Pb3HfZrTiO9 in P3m1, No. 156 / PBE (remark: doubtful: it includes the strain energy of another functional's geometry) / excess enthalpy over a mechanical mixture of P3m1 Pb3Zr2TiO9 and P3m1 Pb3Hf2TiO9 0.357 meV atom⁻¹